Calculations on ordered ScHf0.5Zr0.5Ti2Sb2 (Amm2) with PET-OMat-S (machine-learned potential) yield a polycrystalline shear wave velocity of 2.659 km s⁻¹ and an elastic-constant Debye temperature TD of 321.6 K. Calculations on ZrSnNa2Se3S (Pm) with GGA-PBEsol yield a polycrystalline shear wave velocity of 2.373 km s⁻¹ and an elastic-constant Debye temperature TD of 273.1 K. Calculations on PbBi3Zr4La4 (I4mm) with PET-MAD-S 1.6 (machine-learned potential) yield a polycrystalline shear wave velocity of 1.764 km s⁻¹ and an elastic-constant Debye temperature TD of 190.3 K. Calculations on ordered La3As1.5P0.5 (Cm) with MACE-MPA-0 (machine-learned potential) yield a polycrystalline shear wave velocity of 1.649 km s⁻¹ and an elastic-constant Debye temperature TD of 170.6 K. Calculations on SrO3 (Aea2) with GGA-PBEsol yield a polycrystalline shear wave velocity of 2.119 km s⁻¹ and an elastic-constant Debye temperature TD of 294.8 K. With PET-OMat-S (machine-learned potential), we obtain for RbGaBrCl2 (P1) a polycrystalline shear wave velocity of 0.888 km s⁻¹ and an elastic-constant Debye temperature TD of 88.72 K. With HSE, we obtain for AlInScMg (Pmmm) a polycrystalline shear wave velocity of 3.537 km s⁻¹ and an elastic-constant Debye temperature TD of 425.9 K. With MACE-MPA-0 (machine-learned potential), we obtain for TeSeO6 (Pnn2) a polycrystalline shear wave velocity of 2.867 km s⁻¹ and an elastic-constant Debye temperature TD of 409.7 K. Calculations on SnCuLaS3 (Ama2) with GGA-PBEsol yield a polycrystalline shear wave velocity of 1.812 km s⁻¹ and an elastic-constant Debye temperature TD of 212.6 K. With HSE, we obtain for Mn2BaPAs (I4mm) (remark: doubtful: it relaxed to a cell whose proportions differ from the given one's by over 8%) a polycrystalline shear wave velocity of 2.204 km s⁻¹ and an elastic-constant Debye temperature TD of 252.9 K. Calculations on Co3Fe2Si (P-3m1) with HSEsol yield a polycrystalline shear wave velocity of 4.042 km s⁻¹ and an elastic-constant Debye temperature TD of 601.4 K. With r²SCAN, we obtain for Mg2B2C (C2/m) a polycrystalline shear wave velocity of 3.441 km s⁻¹ and an elastic-constant Debye temperature TD of 487.8 K.